Computed values

We ran binary-encounter-Bethe (BEB) theory on G0W0 levels//ωB97X-D3(BJ) on gaseous Pt(CO)2(PH3) (name: dicarbonyl(phosphine)platinum) (remark: not checked against measurements) and found that its 10 eV total electron ionisation (EI) cross-section is 0.572 Å², its 12 eV total electron ionisation (EI) cross-section is 1.78 Å², its 15 eV total electron ionisation (EI) cross-section is 3.57 Å², its 20 eV total electron ionisation (EI) cross-section is 7.40 Å², its 30 eV total electron ionisation (EI) cross-section is 12.9 Å² and its 50 eV total electron ionisation (EI) cross-section is 17.3 Å².

When gaseous TeHF (name: fluorohydridotellurium) is calculated with binary-encounter-Bethe (BEB) theory on G0W0 levels//ωB97X-D3(BJ) (remark: not checked against measurements), the 10 eV total electron ionisation (EI) cross-section is 0.240 Å², the 12 eV total electron ionisation (EI) cross-section is 0.700 Å², the 15 eV total electron ionisation (EI) cross-section is 1.47 Å², the 20 eV total electron ionisation (EI) cross-section is 2.88 Å², the 30 eV total electron ionisation (EI) cross-section is 4.79 Å² and the 50 eV total electron ionisation (EI) cross-section is 6.18 Å².

When gaseous BMe3(PMe3) (name: trimethyl(trimethylphosphine)boron) is calculated with binary-encounter-Bethe (BEB) theory on Hartree-Fock orbitals with an ωB97M-V threshold (remark: not checked against measurements), the 10 eV total electron ionisation (EI) cross-section is 0.190 Å², the 12 eV total electron ionisation (EI) cross-section is 0.932 Å², the 15 eV total electron ionisation (EI) cross-section is 2.86 Å², the 20 eV total electron ionisation (EI) cross-section is 8.13 Å², the 30 eV total electron ionisation (EI) cross-section is 15.9 Å² and the 50 eV total electron ionisation (EI) cross-section is 22.1 Å².

When gaseous SnCl2(OMe) (name: dichloro(methoxo)tin) is calculated with binary-encounter-Bethe (BEB) theory on G0W0 levels//ωB97X-D3(BJ) (remark: not checked against measurements), the 10 eV total electron ionisation (EI) cross-section is 0.0393 Å², the 12 eV total electron ionisation (EI) cross-section is 0.338 Å², the 15 eV total electron ionisation (EI) cross-section is 2.28 Å², the 20 eV total electron ionisation (EI) cross-section is 5.95 Å², the 30 eV total electron ionisation (EI) cross-section is 10.9 Å² and the 50 eV total electron ionisation (EI) cross-section is 14.7 Å².

We ran binary-encounter-Bethe (BEB) theory on G0W0 levels//ωB97X-D3(BJ) on gaseous IrI (name: iridium monoiodide) (remark: not checked against measurements) and found that its 10 eV total electron ionisation (EI) cross-section is 0.633 Å², its 12 eV total electron ionisation (EI) cross-section is 2.17 Å², its 15 eV total electron ionisation (EI) cross-section is 4.68 Å², its 20 eV total electron ionisation (EI) cross-section is 7.76 Å², its 30 eV total electron ionisation (EI) cross-section is 11.2 Å² and its 50 eV total electron ionisation (EI) cross-section is 13.2 Å².

When gaseous ZnMe(dmae) (name: (2-dimethylaminoethoxo)(methyl)zinc) is calculated with binary-encounter-Bethe (BEB) theory on G0W0 levels//ωB97X-D3(BJ) (remark: not checked against measurements), the 10 eV total electron ionisation (EI) cross-section is 0.232 Å², the 12 eV total electron ionisation (EI) cross-section is 0.997 Å², the 15 eV total electron ionisation (EI) cross-section is 2.76 Å², the 20 eV total electron ionisation (EI) cross-section is 6.90 Å², the 30 eV total electron ionisation (EI) cross-section is 13.3 Å² and the 50 eV total electron ionisation (EI) cross-section is 19.2 Å².

We ran binary-encounter-Bethe (BEB) theory on G0W0 levels//ωB97X-D3(BJ) on gaseous Pt(O2CH)2 (name: bis(formato)platinum) (remark: not checked against measurements) and found that its 10 eV total electron ionisation (EI) cross-section is 0.0697 Å², its 12 eV total electron ionisation (EI) cross-section is 0.721 Å², its 15 eV total electron ionisation (EI) cross-section is 2.34 Å², its 20 eV total electron ionisation (EI) cross-section is 5.46 Å², its 30 eV total electron ionisation (EI) cross-section is 10.4 Å² and its 50 eV total electron ionisation (EI) cross-section is 15.0 Å².

When gaseous ZnCl(dmp) (name: chloro(3-dimethylaminopropyl)zinc) is calculated with binary-encounter-Bethe (BEB) theory on G0W0 levels//ωB97X-D3(BJ) (remark: not checked against measurements), the 10 eV total electron ionisation (EI) cross-section is 0.142 Å², the 12 eV total electron ionisation (EI) cross-section is 0.950 Å², the 15 eV total electron ionisation (EI) cross-section is 3.28 Å², the 20 eV total electron ionisation (EI) cross-section is 7.96 Å², the 30 eV total electron ionisation (EI) cross-section is 14.9 Å² and the 50 eV total electron ionisation (EI) cross-section is 20.9 Å².

We ran binary-encounter-Bethe (BEB) theory on G0W0 levels//ωB97X-D3(BJ) on gaseous CrS3 (name: chromium trisulfide) (remark: not checked against measurements; spin-contaminated) and found that its 10 eV total electron ionisation (EI) cross-section is 0.0462 Å², its 12 eV total electron ionisation (EI) cross-section is 1.03 Å², its 15 eV total electron ionisation (EI) cross-section is 3.62 Å², its 20 eV total electron ionisation (EI) cross-section is 7.04 Å², its 30 eV total electron ionisation (EI) cross-section is 11.4 Å² and its 50 eV total electron ionisation (EI) cross-section is 14.5 Å².

We ran binary-encounter-Bethe (BEB) theory on G0W0 levels//ωB97X-D3(BJ) on gaseous PH2(OtBu) (name: (tert-butoxy)phosphine) (remark: not checked against measurements) and found that its 10 eV total electron ionisation (EI) cross-section is 0.0629 Å², its 12 eV total electron ionisation (EI) cross-section is 0.567 Å², its 15 eV total electron ionisation (EI) cross-section is 2.15 Å², its 20 eV total electron ionisation (EI) cross-section is 6.04 Å², its 30 eV total electron ionisation (EI) cross-section is 11.8 Å² and its 50 eV total electron ionisation (EI) cross-section is 16.5 Å².

We ran binary-encounter-Bethe (BEB) theory on G0W0 levels//ωB97X-D3(BJ) on gaseous SFBr (name: bromofluorosulfur) (remark: not checked against measurements) and found that its 10 eV total electron ionisation (EI) cross-section is 0.0510 Å², its 12 eV total electron ionisation (EI) cross-section is 0.375 Å², its 15 eV total electron ionisation (EI) cross-section is 1.43 Å², its 20 eV total electron ionisation (EI) cross-section is 3.26 Å², its 30 eV total electron ionisation (EI) cross-section is 5.89 Å² and its 50 eV total electron ionisation (EI) cross-section is 8.03 Å².

We ran binary-encounter-Bethe (BEB) theory on G0W0 levels//ωB97X-D3(BJ) on gaseous SnMe2 (name: dimethyltin) (remark: not checked against measurements) and found that its 10 eV total electron ionisation (EI) cross-section is 0.628 Å², its 12 eV total electron ionisation (EI) cross-section is 1.53 Å², its 15 eV total electron ionisation (EI) cross-section is 2.99 Å², its 20 eV total electron ionisation (EI) cross-section is 5.86 Å², its 30 eV total electron ionisation (EI) cross-section is 9.33 Å² and its 50 eV total electron ionisation (EI) cross-section is 11.5 Å².